r2SCAN predicts that BaAg5 intermetallic (space group P6/mmm) has an enthalpy of formation of -0.16 eV atom⁻¹.
r2SCAN predicts that the point defect O_i in Sr4Pd5Zn3 intermetallic (space group P-6m2) has an interstitial oxygen binding energy of 3.30 eV, a relaxation volume of one O interstitial of 9.6 Å^3 and a net spin moment change of the simulation cell after inserting one oxygen atom of 0.00 μ_B.
HSE06+D3 gives Cu3Se3TaTe (space group R3m) a calculated bandgap of 2.10 eV.
r2SCANh gives Lu8Bi7TaO32 (lutetium bismuth tantalum oxide) (space group C2) a calculated bandgap of 2.17 eV.
r2SCAN gives Mo3Mn3C (space group Fd-3m) a calculated density of 8.52 g/cc, an energy above the convex hull of competing phases of 11 meV atom⁻¹, a cohesive energy of 4.93 eV atom⁻¹ and a DOS at E_F of 0.52 per eV per atom.
r2SCAN gives La2IrGe2 (lanthanum iridium germanide) (space group C2/m) a calculated density of 8.59 g/cc, an energy above the convex hull of competing phases of 51 meV atom⁻¹, a cohesive energy of 5.45 eV atom⁻¹ and a DOS at E_F of 0.52 per eV per atom.
r2SCAN gives Ba4VN4 (barium vanadium nitride) (space group P-1) an enthalpy of formation of -1.04 eV atom⁻¹.
r2SCAN predicts that the (001) face of CaMgO6SrTe (space group Pc) has a γ_surf of 1.40 J m⁻².
HSE06 gives Sr2Zn3O5 (space group Immm) a calculated bandgap of 2.01 eV.
r2SCAN+U ΔSCF, scaled to measurement gives Y3O4Br (space group Cmcm) an estimated lowest 4f→5d absorption energy of Ce³⁺ of 3.41 eV.
r2SCAN gives NiMn2S4 (nickel manganese sulfide) (space group Imma) a magnetic moment of 0.87 μ_B/atom.
r2SCAN predicts that FeCoSn4 intermetallic (space group I422) has a V/N of 19.0 A^3/atom.